Computed values

| compound | case | functional | remark | BE(C 1s) relative to the Fermi edge with single-line experimental calibration [eV] |
|---|---|---|---|---|
| clean NiSi(010) (Pnma setting, b the shortest axis) | C atom (in C6H7; bonded to 3 H and C) of reacted Pt(MeCp)Me3 (split into C2H6Pt (on Ni and Si), C6H7 (on Ni and Si) and CH3 (on Si)), adsorbate coverage of 0.89 per nm² | RPBE ΔSCF on r2SCAN+rVV10 geometries | its lab check passed, but had no case like this; the thin slab distorts; the surface is metastable, as it has a lower form; other products may be lower | 284.95 |